We ran PBEsol ΔSCF on HSE06 geometries on an O atom (bonded to 2 Si at 1.62 Å with an angle of 165°; 5.5 Å from the defect's centre; 4.3 Å into the amorphous SiO2 from the interface) at an O vacancy (charge 0; 1.3 Å into the amorphous SiO2 from the interface) in a stack of a-SiO₂ on (2̄01)-oriented β-Ga₂O₃ (remark: atoms' shifts narrowly missed their lab check; one small model of the interface) and found that its ΔBE (O 1s, same atom, with defect minus without) is -0.24 eV, its O 1s binding-energy shift excluding final-state screening, vs. the same atom with no defect is -0.25 eV and its ΔEB^final(O 1s), screening term only, vs. the same atom without the defect is 0.01 eV.
When the complex formed by Cd replacing Ga and Mg replacing Ga (Cd_Ga–Mg_Ga) in wurtzite gallium mononitride (P6₃mc) (charge -1, spin 1/2, about Cs symmetry, nucleus: Ga with 4 N at 1.91 to 1.95 Å, 1.91 Å from the atom with the most spin, mean of 2 alike) is calculated with PBEsol on HSE06 geometries, the ⁶⁹Ga quadrupolar coupling constant CQ is 8.21 MHz and the spin density integrated over the atom's Voronoi cell is -0.001 electrons.
We ran r2SCAN+rVV10 on pentakis(dimethylamino)tantalum (PDMAT) adsorbed on the bare Al(111) surface (coverage 0.91 per nm², intact) and found that its change in surface work function due to the adsorbate is -0.67 eV.
We ran r2SCAN ΔSCF on an O atom (neighbours Ga at 1.92 Å (which has 5 O), Ga at 1.95 Å (3 O), Zn at 2.04 Å (4 O), Ga at 2.14 Å (6 O); 2.47 Å from the defect) at an O vacancy holding two H (charge 0; as two H on metals; the missing O was bonded to 1 In, 1 Ga and 1 Zn; nearest metals Ga at 1.7 Å, Zn at 2.1 Å, In at 2.3 Å, Ga at 3.3 Å and Ga at 3.7 Å) in amorphous In-Ga-Zn-O (In:Ga:Zn = 1:4:1) (remark: not checked against measurements; a learned potential made the glass) and found that its O 1s XPS binding energy shift vs. the mean over O atoms in the defect-free film is 0.51 eV.
When C replacing O (C_O) in m-hafnium dioxide (threefold O site, charge +4, C relaxed off the site, like an interstitial beside a vacancy) is calculated with r2SCAN + T-matrix (remark: not checked against measurements; the defect's scattering is probably a little low; a charged defect's resonance can depend on the cell's size; the host's anharmonic force constants fit less well than usual), the lowest resonance frequency in phonon scattering from the phase shifts, including broad resonances is 3.0 THz.
We ran r2SCAN-D4//ωB97X-D3(BJ) on the gas-phase ion-pair formation e⁻ + MnCp(CO)(NH3) → Mn(CO)(NH3)⁺ + Cp⁻ + e⁻ (remark: not checked against measurements; a ground state's spin is unsure) and found that its 0 K thermochemical threshold energy is 7.40 eV.
When the aqueous conversion of [Fe(C2H3O2)2(H2O)4] (octahedral, quintet, ligand bound by 2 carboxyl O) to [Fe(C2H3O2)2(H2O)3] (octahedral, quintet, ligand bound by 3 carboxyl O) (balanced by liquid water; ligand, in any protonation state: acetate) is calculated with LC-ωPBE-D3(BJ)/SMD//B3LYP-D4 with no outer waters (remark: not checked against measurements), the standard free energy change ΔG° at 25 °C is -6.3 kJ/mol.
When the reaction SiH3CH3* → CH3* + SiH3* on Si-terminated CoSi2(111) precovered with 1.8 PF3 per nm² (1.12 nm² cell) is calculated with harmonic transition-state theory on RPBE//rev-vdW-DF2, the log10 kb (s⁻¹ per site, unit coverages) at 300 °C is -6.1 and the log10 γ (reaction probability per gas-phase collision with the surface, no blocking by the layer, 300 °C) is -21.1.